Calculated properties

Crystal	Space group	System	Method	Result
ZrHf2N2	R-3m	(01-15) face, top layer Hf, then N	r2SCAN meta-GGA	work function 3.30 eV
SrPdWO6	P312	(0001) surface, ending in half a plane of Sr over 3 O	r2SCAN meta-GGA	outer atoms move out from slab middle (Sr) -0.51 Å
PdCaTeO6	P-31c	(10-12) face, top layer 2 O, then 2 O and PdTe	r2SCAN meta-GGA	surface energy 1.19 J/m2
YOF	Pnma	(201) surface, ending in OF over O	r2SCAN meta-GGA	surface energy 0.82 J/m2